Computed values

[PBEsol] Sr6SeTe5 (space group C2/m): formation energy = -1.79 eV per atom
[r2SCAN+D3(BJ)] Ta2W2MoS10 (space group Cm): formation energy = -1.13 eV per atom
[r²SCAN] InGa4AlP4Sb2 (space group Cm): formation energy = -0.33 eV per atom
[HSE06] Sr3Au4Cu2 (space group C2/m) (remark: doubtful: it includes the strain energy of another functional's geometry): formation energy = -0.53 eV per atom
[PBEsol] IrCo2Ag (space group R-3m): formation energy = 0.18 eV per atom
[PBEsol] Zr3PtCu2Al3 (space group P-62m): formation energy = -0.67 eV per atom
[r2SCAN+D3(BJ)] ordered HfS0.5Se1.5 (space group P2/m): formation energy = -1.64 eV per atom
[MACE-MPA-0 (machine-learned potential)] La4Y3ScO12 (space group P-1): formation energy = -3.64 eV per atom
[r²SCAN] Ta3Nb2Se4 (space group Cm): formation energy = -0.63 eV per atom
[mBEEF] ordered Nb3Te0.5Se0.5 (space group Pm-3): formation energy = -0.21 eV per atom
[PBEsol] V4Co5Pd (space group Cm): formation energy = -0.12 eV per atom
[PBEsol] FeCoPt6Cu8 (space group P-1): formation energy = -0.07 eV per atom